## metallic rhodium (Rh) (Fm-3m), free-standing 0.66 nm thick (111) film, thickness of 3 atomic planes
DFT-r2SCAN results
relaxed d_1,2 (top layer = 1): 2.135 Å
relaxed d_2,3 (top layer = 1): 2.135 Å

## iridium (Ir) (Fm-3m), free-standing 0.39 nm thick (100) film, thickness of 2 atomic planes
DFT-r2SCAN results
remark: the relaxation wasn't fully converged; magnetic here, unlike the bulk, perhaps spuriously
relaxed d_1,2 (top layer = 1): 1.738 Å

## gold (Au) (Fm-3m), free-standing 3.1 nm thick (111) film, thickness of 13 atomic planes
DFT-r2SCAN results
relaxed d_1,2 (top layer = 1): 2.414 Å
relaxed d_2,3 (top layer = 1): 2.369 Å
relaxed d_3,4 (top layer = 1): 2.366 Å

## Cu (Fm-3m), free-standing 1.86 nm thick (111) film, 9 atomic layers, with 9 F atoms/nm² adsorbed in an ordered layer on the top face
DFT-r2SCAN results
relaxed d_1,2 (top layer = 1): 2.042 Å
relaxed d_2,3 (top layer = 1): 2.074 Å
relaxed d_3,4 (top layer = 1): 2.071 Å

## cobalt metal (Co) (Fm-3m), free-standing 1.73 nm thick (100) film, thickness of 10 atomic planes
DFT-PBEsol results
relaxed d_1,2 (top layer = 1): 1.663 Å
relaxed d_2,3 (top layer = 1): 1.759 Å
relaxed d_3,4 (top layer = 1): 1.724 Å

## nickel monoaluminide (NiAl) (Pm-3m), free-standing 1.29 nm thick (100) film, thickness 9 atomic layers, two Al-terminated surfaces, plus an ordered top-side Cl adlayer, areal density 6.1 at./nm²
DFT-r2SCAN results
relaxed d_1,2 (top layer = 1): 1.330 Å
relaxed d_2,3 (top layer = 1): 1.492 Å
relaxed d_3,4 (top layer = 1): 1.418 Å